Calculated properties

We ran DFT-r2SCAN on HfC on AlGaN2(000-1) and found that its interfacial energy per unit area (γ$_{int}$) is 0.56 J/m². We ran DFT-r2SCAN on GaN with an a-Mg$_{0.6}$Si$_{0.4}$O$_{1.02}$N$_{0.25}$ overlayer (remark: a learned potential made the glass) and found that its ρ (insulator) is 2.769 g/cm³ and its insulator's high-frequency relative permittivity ε$_∞$ is 2.806. When AlAs(110) on AlInAs$_2$(100) [zincblende (110)], fit 2 is calculated with r²SCAN+rVV10, the work of separation W$_{sep}$ is 1.87 J/m², the minimum atom–atom separation across the interface is 2.46 Å and the interfacial dipole shift is -0.06 eV. When a Nb$_3$Au contact on diamond(111) is calculated with DFT-r2SCAN, the interfacial energy per unit area (γ$_{int}$) is 3.41 J/m². When a bilayer with PbFI on top of WSi$_2$N$_4$ is calculated with r²SCAN+rVV10 with HSE06 band edges, the conduction band offset ΔE$_c$ (positive if lower in WSi$_2$N$_4$) is -1.221 eV. When SrGeO$_3$(10$\bar{1}$) on LiOH(001) is calculated with r²SCAN+rVV10, the ideal work of separation is 0.43 J/m², the closest atomic contact across the interface is 1.52 Å and the interface dipole potential step ΔV is 1.10 eV. We ran r²SCAN+rVV10 on In$_6$WO$_{12}$(12$\bar{3}$$\bar{1}$) on AgScO$_2$(01$\bar{1}$2) and found that its ideal work of separation is 1.58 J/m², its closest atomic contact across the interface is 2.07 Å and its interface dipole potential step ΔV is 0.65 eV. When hexagonal MoTe$_2$(0001) deposited on PtF$_4$(010) is calculated with r²SCAN+rVV10 with HSE06 band edges, the valence band offset ΔE$_v$ (positive if lower in PtF$_4$) is 1.99 eV and the conduction band offset ΔE$_c$ (positive if lower in PtF$_4$) is -0.10 eV. When Ni(111) on AlN(11−20) (wurtzite structure) is calculated with r²SCAN+rVV10, the equilibrium interface separation d$_{eq}$ is 1.95 Å. We ran r²SCAN+rVV10 with HSE06 band edges on Fm-3m LiBr(100) on P42/nmc ZrO2(100) and found that its valence band offset ΔE$_v$ (positive if lower in ZrO$_2$) is 0.22 eV and its conduction band offset ΔE$_c$ (positive if lower in ZrO$_2$) is 0.66 eV. When an Au$_5$Sn contact on GaAs(100) is calculated with r²SCAN with HSE06 band edges (remark: this method failed its lab check), the Φ$_{Bn}$ is 0.79 eV and the Φ$_{Bp}$ is 0.44 eV. We ran r²SCAN+rVV10 with HSE06 band edges on the CoAl(110)–valentinite-type Sb$_2$O$_3$(100) interface and found that its Φ$_{Bn}$ is 1.23 eV. When Bi$_2$TeO$_6$(110) deposited on BeO(10$\bar{1}$0) is calculated with r²SCAN+rVV10 with HSE06 band edges, the valence band offset ΔE$_v$ (positive if lower in BeO) is 0.96 eV and the conduction band offset ΔE$_c$ (positive if lower in BeO) is -5.67 eV. We ran r²SCAN+rVV10 on Pnnm InS(100) on Pnma Sr2Ge(001) and found that its ideal work of separation is 1.22 J/m², its closest atomic contact across the interface is 2.36 Å and its interface dipole potential step ΔV is 3.12 eV. We ran r²SCAN+rVV10 with HSE06 band edges on IrAs$_3$(110) deposited on As$_2$S$_3$(010) and found that its valence band offset ΔE$_v$ (positive if lower in As$_2$S$_3$) is 2.02 eV and its conduction band offset ΔE$_c$ (positive if lower in As$_2$S$_3$) is 0.04 eV. When Ti$_2$O(01$\bar{1}$1) on ScGe(010) is calculated with r²SCAN+rVV10, the ideal work of separation is 2.25 J/m², the closest atomic contact across the interface is 2.37 Å and the CPD is 0.73 eV. When Mo(110) on SrMg$_2$Sb$_2$(0001) is calculated with r²SCAN+rVV10 with HSE06 band edges (remark: this method failed a lab check: a barrier's change between two metals on one substrate), the Φ$_{Bn}$ is 0.11 eV and the Φ$_{Bp}$ is 1.18 eV. When Si(111) with a β-Si$_3$N$_4$ overlayer is calculated with r²SCAN with HSE06 band edges (remark: this method missed its lab check), the valence band offset (hole barrier) is 1.39 eV and the internal photoemission barrier is 4.56 eV. Measurements on the interface of Si with Si3N4 (amorphous) find a valence band offset of 2 eV (Si's edge is the higher, film). When Pnma Sr2Si(001) on P42/mmc PtS(112) is calculated with r²SCAN+rVV10 with HSE06 band edges, the valence band offset ΔE$_v$ (positive if lower in PtS) is 0.56 eV and the conduction band offset ΔE$_c$ (positive if lower in PtS) is -0.21 eV. We ran r²SCAN+rVV10 on HfSiO$_4$(101) on Nb(110) (remark: this method missed its lab check) and found that its optical dielectric constant of the film along the surface normal is 3.77. When the KNbO$_3$–Ag$_{0.5}$K$_{0.5}$TaO$_3$ heterointerface (substrate: SrTiO$_3$(001)) is calculated with a dielectric-dependent hybrid+SOC, the valence band offset ΔE$_v$ (positive if lower in Ag0.5K0.5TaO3) is -0.282 eV, the calculated E$_g$(KNbO$_3$) is 2.983 eV and the calculated E$_g$(Ag0.5K0.5TaO3) is 3.496 eV. We ran r²SCAN+rVV10 with HSE06 band edges on Sr$_2$PdO$_3$(001) deposited on InSe(0001) [P$\bar{6}$m2] and found that its valence band offset ΔE$_v$ (positive if lower in InSe) is 0.49 eV and its conduction band offset ΔE$_c$ (positive if lower in InSe) is 1.42 eV. When Ta$_2$Ni(110) on cubic CdSe(110) is calculated with r²SCAN+rVV10, the closest atomic contact across the interface is 2.55 Å and the interface dipole potential step ΔV is -0.60 eV. We ran r²SCAN+rVV10 on Na$_2$HgO$_2$(001) on Ba$_2$HfS$_4$(001) and found that its ideal work of separation is 0.52 J/m², its closest atomic contact across the interface is 2.71 Å and its interface dipole potential step ΔV is -1.13 eV. When a VNi$_2$ contact on CdSe(10$\bar{1}$0) is calculated with DFT-r2SCAN, the interfacial energy per unit area (γ$_{int}$) is 1.05 J/m². We ran r²SCAN with HSE06 band edges on an Al contact on InP(100) (remark: this method failed a lab check: a barrier's change between two contacts on one III–V crystal; this method failed a lab check: a barrier's change between two nitrides or other such compounds on Si or Ge) and found that its Φ$_{Bn}$ is 0.24 eV and its Φ$_{Bp}$ is 1.09 eV. Measurements on Al on InP find a Schottky barrier for electrons of 0.51 eV (n-type) and a Schottky barrier for holes of 0.92 eV ((100) face, 300 K, p-type, chemically etched surface, photoresponse). When Ti$_3$Se$_4$(10$\bar{1}$0) on InGaAs$_2$(100) [zincblende (110)] is calculated with r²SCAN+rVV10, the closest atomic contact across the interface is 2.38 Å and the interface dipole potential step ΔV is -0.99 eV. When CuAl$_2$(110) on Ag$_2$SiS$_3$(10$\bar{1}$) is calculated with r²SCAN+rVV10, the closest atomic contact across the interface is 2.31 Å and the interface dipole potential step ΔV is -0.50 eV. When the a-Al$_2$O$_3$/Tl$_3$Ni interface is calculated with DFT-r2SCAN (remark: a learned potential made the glass; this method failed a lab check: effective work function on HfO₂), the EWF is 3.868 eV. We ran r²SCAN+rVV10 with HSE06 band edges on TiSb$_2$(112) on Mg$_2$PN$_3$(100) (remark: this method failed a lab check: a barrier's change between two metals on one substrate) and found that its Φ$_{Bn}$ is 2.66 eV and its Φ$_{Bp}$ is 2.49 eV. We ran r²SCAN+rVV10 with HSE06 band edges on Pt$_2$Si$_3$(10$\bar{1}$0) on Pb$_2$ZrTiO$_6$(110) [perovskite (100)] (remark: this method failed a lab check: a barrier's change between two metals on one substrate) and found that its Φ$_{Bp}$ is 2.33 eV. When HoHg(100) on BaTiF$_6$(10$\bar{1}$0) is calculated with r²SCAN+rVV10 (remark: this method failed a lab check: work of separation), the ideal work of separation is 1.42 J/m².